Computed values

When N on O's site in HfZrO4 (Pc) (polar orthorhombic phase, Hf and Zr in alternate (001) planes, charge +3, on the O site with 2 Zr at 2.04 to 2.16 Å and 1 Hf at 2.13 Å, atom: Hf with 6 O at 2.05 to 2.13 Å and 1 N at 2.19 Å, 2.2 Å from the defect) is calculated with HSE06 ΔSCF on r2SCAN geometries (remark: such values missed their lab check, which had only other elements; the frozen core may make Hf's shifts 10 to 20% too large), the EB(Hf 4f) − EB(Hf 4f, perfect crystal) is 0.26 eV.
We ran CCSD(T)//ωB97X-D3(BJ) on MoO₂I⁻ formation by electron attachment to gas-phase MoO₂I₂ with loss of a neutral iodine atom (remark: not checked against measurements; some of this molecule's thresholds have a large triples correction) and found that its minimum energy thermochemically required for the reaction at 0 K is 0.27 eV.
We ran r2SCAN + SOC + Boltzmann transport with a constant mean free path on monoclinic molybdenum(IV) telluride (r2SCAN-relaxed structure, b < a < c) (remark: the same calculation in r2SCAN missed its lab check; without dispersion, so weakly bound layers or chains may lie too far apart; its Fermi surface is small, so slight doping could change this greatly; so anisotropic that a polycrystal's value can lie far from the mean) and found that its orientation-averaged normal Hall coefficient at 295 K (low field, negative for n-type conduction) is -48.7 ×10⁻¹⁰ m³/C.
When GaN (wurtzite), La content 33.3% of cation sites ((0001) thin film under 0% biaxial strain, one quasirandom Ga₃₂La₁₆N₄₈ supercell) is calculated with DFT-LDA (remark: the same calculation in r2SCAN+rVV10 missed its lab check), the in-plane optical dielectric constant (perpendicular to c) is 7.54 and the out-of-plane optical dielectric constant (parallel to c) is 7.49.
We ran HSE06 on r2SCAN+rVV10 geometries on the 180° domain wall on (100) in tetragonal PbTi0.750Zr0.250O3 (one random arrangement of 180 sites) (remark: not checked against measurements; may not be converged with the cell's length) and found that its mean domain-wall motion barrier (rigid planar wall, one step) is 73 mJ/m².
When Al(C₂H₅)₃Cl adsorbed on the (110) facet of Al₃Ti with Al as the terminating layer is calculated with optB88-vdW//rev-vdW-DF2 (remark: the same calculation in rev-vdW-DF2 missed its lab check), the formation energy referenced to solid Al and gas-phase CH₄, HCl and H₂ is 1.54 eV.
When an O atom (of a hydroxyl; neighbours Ga at 1.89 Å (which has 4 O), Ga at 1.95 Å (5 O); H at 0.974 Å; 0.97 Å from the defect) at interstitial H (charge -1; as a hydroxyl; nearest metals Ga at 2.5 Å, Ga at 2.5 Å, Ga at 2.6 Å, Ga at 2.7 Å and Ga at 2.7 Å) in amorphous Ga2O3 is calculated with HSE06 ΔSCF on r2SCAN geometries (remark: a learned potential made the glass; metals trap two of the electrons, and in HSE06 such forms are almost never as stable as charge +1; includes a lasting rearrangement of the glass; without the cell's charged background, about 0.2 eV higher per unit of positive charge), the O 1s XPS binding energy shift vs. the mean over O atoms in the defect-free film is 1.95 eV.
When substitutional Pt on the Si site in zincblende Si₀.₅Ge₀.₅ (ordered compound, not a random alloy, M_tot(q = 0) = 2 μB, M_tot(q = -1) = 1 μB) is calculated with r2SCAN + one-dimensional multiphonon theory with HSE06 coupling (remark: the same atoms are lower as another defect; the spin is unsure; a lower electronic state was found; the carrier changes its orbital on the way; from an extrapolated curve; such values missed their lab check badly, and real capture can be far faster), the electron capture cross-section σn at room temperature via direct multiphonon emission, defect charge q = 0 before capture is 5.5e-16 cm².
We ran DFT (r2SCAN) on a Ga atom (neighbours O at 1.82, 1.83 and 1.87 Å; H at 1.71 Å; nearest metal Ga at 2.82 Å; 1.68 Å from the defect) at an O vacancy holding one H (charge 0; as H on metal; the missing O was bonded to 3 Ga; nearest metals Ga at 1.7 Å, Ga at 1.9 Å, Ga at 2.2 Å, Zn at 3.1 Å and Ga at 3.1 Å) in amorphous Ga-Zn oxide (Ga:Zn = 2:1) (remark: not checked against measurements; a learned potential made the glass; this method's Ga and In couplings were 30 to 70% too small in two measured radicals; the isotropic part lacks core polarization; this form is never the stable one in HSE06) and found that its isotropic average Tr(A)/3 of the ⁶⁹Ga hyperfine tensor is 68.0 MHz, its smallest-magnitude principal value of the ⁶⁹Ga hyperfine tensor is 49.0 MHz, its ⁶⁹Ga hyperfine coupling Ayy (intermediate-magnitude principal value) is 53.0 MHz and its principal value of A(⁶⁹Ga) with the largest magnitude is 101 MHz.
When the isolated neutral S–Fe diatomic system (lowest unrestricted SCF solution located) is calculated with scalar-relativistic Hartree-Fock (remark: unlike r2SCAN's), the net unpaired electron count at an internuclear distance of 1 Å is 4.
When a Ga atom (bonded to 4 O; 3.36 Å from the defect) at an O vacancy (charge 0; the missing O was bonded to 2 In and 1 Ga; nearest metals Ga at 1.5 Å, In at 1.8 Å, In at 2.5 Å, Ga at 3.4 Å and Zn at 3.5 Å) in non-crystalline In–Ga–Zn oxide with [In]:[Ga]:[Zn] = 3:1:2 is calculated with DFT (r2SCAN) (remark: not checked against measurements; a learned potential made the glass; with the core hole its sign may differ), the ΔEB(Ga 1s, initial state) with respect to the pristine-film Ga average is -0.08 eV and the initial-state contribution to the Ga 1s binding energy shift, referenced to the same atom with no defect present is -0.02 eV.
We ran DFT (r2SCAN) on Sn on Ga's site at the threading edge (a-type) dislocation in GaN (P63mc) (Burgers vector 1/3⟨11-20⟩, line along [0001], glide plane (1-100), core structure: 5/7 ring, one defect per 10.4 Å of line) (remark: this method missed its lab check in Si) and found that its binding energy to the dislocation in charge state +1 (positive = attractive) is 0.60 eV.